Simulation summary

formula & system & theory & remark & activation energy (E_a) relative to the adsorbed reactant state [eV] \\
\hline
ligand loss from Ru(acac)(CH3C(O)CHC(CH2)O)* to give Ru(acac)* and CH3C(O)CHC(CH2)O* on Ru(0001) & acac: acetylacetonate & optB88-vdW//rev-vdW-DF2 & the same calculation in rev-vdW-DF2 missed its lab check; the barrier may be too low, as DFT didn't follow the whole path; DFT didn't follow the whole path; an earlier saddle may be higher & 1.33 \\